DFT results

Crystal, Space group, Case, Theory, Remark, Result
Mo(110) with no preadsorbed species, -, "band of the wag of H bonded to Mo and Si (the higher in wavenumber of 2 such; one mode per cell) at the reacting site before the step SiH2Cl* → SiH2* + Cl* (earlier: SiH2Cl2 dissociates at its bond to Cl), 1.1 nm² cell", r2SCAN+rVV10, such values missed their lab check in r2SCAN+rVV10, harmonic wavenumber 566 cm-1; harmonic wavenumber with D in place of H 405 cm-1
pristine (110) facet of rutile-type SnO2, -, "reacted acetic acid (split into C2H3O2 (on Sn) and H (on O)), coverage 0.78 per nm²", r2SCAN on r2SCAN+rVV10 geometries, other products may be lower, shift of the vacuum level by the adsorbate (relative to the adsorbate-free surface) -0.94 eV
silylation channel of the gas-phase SiBr4 + Si2Cl6 reaction leading to SiBr3SiCl3 + SiBrCl3, -, -, ωB97X-D3(BJ), -, Si-Si distance (new bond in the first product) 2.30 Å; Si-Si Mayer bond order (new bond in the first product) 0.90; Hirshfeld charge on the Si at the reaction site in the first product 0.18 e; Si-Br distance (new bond in the second product) 2.18 Å; Si-Br Mayer bond order (new bond in the second product) 1.25; Hirshfeld charge on the Si in the second product 0.32 e
"substitutional Ti on Si sites at the WSi2(110)/TaN(0001) interface (tetragonal WSi2, Ta-terminated WC-type TaN)", -, "one solute atom per 0.71 nm², matched at 4:9 surface cells, rotated by 0.2°, TaN strained by 3.1% and 2.3%", DFT-PBEsol, "not checked against measurements; an idealized interface, with no sites tried inside the TaN", segregation energy from a substitutional site in bulk WSi2 (negative if bound) (most stable site) -1.21 eV
RhAl, Pm-3m, "interstitial He, most stable site, He next to 1 Al and 1 Rh", DFT (r2SCAN), -, Bader charge of He -0.17 e; Bader volume of He 3.8 Å³
aqueous [Ti(C10H14N2O8)(H2O)2]²⁺, -, "dodecahedral, singlet, ligand bound by 2 amine N and 4 carboxyl O, protonated at carboxyl O ×2; ligand, in any protonation state: ethylenediaminetetraacetate", B3LYP-D4/C-PCM with no outer waters, -, shortest bond length from Ti to the ligand's carboxyl O 1.906 Å; longest bond length from Ti to the ligand's carboxyl O 2.117 Å; shortest bond length from Ti to the ligand's amine N 2.364 Å; longest bond length from Ti to the ligand's amine N 2.399 Å; shortest bond length from Ti to water 2.192 Å; longest bond length from Ti to water 2.247 Å
Cu2O(111) (clean surface), -, "etch step CH2F2(g) → CH2F (on 1 Cu) + F (on 1 Cu), with the surface's Cu-Cu and Cu-Cu formed (CH2F2 breaking its C-F bond), 1.24 nm² cell", r2SCAN+rVV10, "the saddle covers only a later part of the step; the surface is metastable, as it has a lower form; charges from the smooth valence density", Bader charge of the reacting Cu atom at the transition state 0.58 e; Bader charge of the reacting O atom at the transition state -1.04 e; Bader charge of the reacting C atom at the transition state 0.64 e; Bader charge of the reacting F atom at the transition state -0.64 e
"Hf0.5Zr0.5O2 + 6.25 at.% Al + 6.25 at.% Ta (cation basis), orthorhombic Pbca, antipolar", -, "clamped to the polar phase's (001) plane at +2% biaxial strain, in its own lowest orientation, one quasi-random Hf14Zr14Al2Ta2O64 cell", DFT (LDA), not checked against measurements, shortest edge of the pseudocubic cell 4.850 Å; middle edge of the pseudocubic cell 5.058 Å; longest edge of the pseudocubic cell 5.297 Å